Within r2SCAN+rVV10, the band of the Si-Si stretch of SiH3 bonded to Si (mixed with the motion of the slab's own bonds; one mode per cell) at the reacting site after the step SiH4(g) → SiH3* + H* (at the two atoms of one dimer (bare Si and bare Si)) on clean Si0.5Ge0.5(001)-2×1 (in-plane cell area of 2.5 nm²) (remark: the product may have lower forms) is found to have a wave number (harmonic) of 466 cm⁻¹.

a C dangling bond with three Si back bonds near the interface of SiO2 on 4H-SiC{0001} polar faces (0.8 Å into the 4H-SiC from interface 2, the C face, (000-1), of 4H-SiC against SiO2, total charge 0, reaction: C-H → bare C + H on a nearby anion) was studied in HSE06 hybrid DFT (remark: one path at one site in one model; this method missed its lab check), where its forward reaction barrier equals 2.71 eV, its activation energy of the reverse reaction equals 0.13 eV and its reaction energy ΔEr (EFS − EIS) equals 2.58 eV.